ScCuZn (P-62m, No. 189)
functional: r²SCAN
g(E$_{F}$): 0.64 per eV per atom

W3B2 (P4/mbm)
functional: r²SCAN
g(E$_{F}$): 0.40 per eV per atom

CaSc3 (P-6m2)
functional: r²SCAN
g(E$_{F}$): 0.77 per eV per atom

CoPt$_{5}$Zn$_{4}$ (P4/mmm, No. 123)
functional: r²SCAN
g(E$_{F}$): 0.31 per eV per atom

La$_{4}$Ni$_{2}$In$_{5}$ (P2/m, No. 10)
functional: r²SCAN
g(E$_{F}$): 0.72 per eV per atom

Rb$_{5}$OBr (C2/c, No. 15)
functional: r²SCAN+rVV10
g(E$_{F}$): 0.34 per eV per atom

Sr2Cu3AuSb4 (P-4m2)
functional: r²SCAN
g(E$_{F}$): 0.32 per eV per atom

CaNbRu (P4/nmm, No. 129)
functional: r²SCAN
g(E$_{F}$): 0.80 per eV per atom